At the r2SCAN+SOC level, a neutral aluminum-on-calcium antisite defect (AlCa) in AlAuCa in Pnma (24 atoms per supercell, pure elements as reference) (remark: doubtful: it includes the strain energy of another functional's geometry) shows a formation enthalpy of 1.72 eV.
According to r²SCAN, Na substituting for Sr in SrY2O4 in I41/amd (1 in 4) has a unit-cell parameter a of 6.897 Å, a c-axis length of 9.766 Å, a ⟨d$_{NN}$⟩ (dopant site, 4-fold coordination) of 2.401 Å and a per-atom volume change ΔV/V$_{0}$ of -0.645 %.
According to r2SCAN+SOC, substitutional zirconium on the thorium site (ZrTh) in Al$_{2}$Th$_{2}$C$_{3}$ in Pnnm (sublattice concentration 1/8) has a near-Fermi-level density of states (DOS, window half-width ≈ 0.4 eV) of 0.126 states/eV per atom.
At the r2SCAN+rVV10 level, OsCeSi$_{3}$(100) surface in I4mm (film thickness 12.5 Å) shows a near-Fermi-level density of states (DOS, window half-width ≈ 0.2 eV) of 0.842 states/eV per atom.
According to HSE06, the (11-20) surface of Ti2Ge in P63/mmc (13.4 Å film) has a vacuum work function of 4.28 eV.
According to HSE06, V substituting for Nb in TaNbC in P3m1 (25% V) has a near-Fermi-level density of states (DOS, window half-width ≈ 0.4 eV) of 0.244 states/eV per atom.
According to PET-MAD-S 1.6 (machine-learned potential), Sn substituting for Ga (12-fold site) in Y4PtGa12 in Im-3m (1 in 24) has a ΔE$_{sub}$ of 0.65 eV.
At the GGA-PBEsol level, In$_{2}$Y$_{3}$Sr in Pmc2$_{1}$ shows a near-Fermi-level density of states (DOS, window half-width ≈ 0.4 eV) of 0.895 states/eV per atom, a G$_{H}$ of 25.65 GPa, a VRH Young's modulus of 64.72 GPa, a Poisson's ratio ν$_{H}$ in the Hill approximation of 0.262, an aggregate compressional wave velocity V$_{P}$ of 3.767 km s⁻¹ and a transverse sound velocity v$_{t}$ of the polycrystalline aggregate of 2.140 km s⁻¹.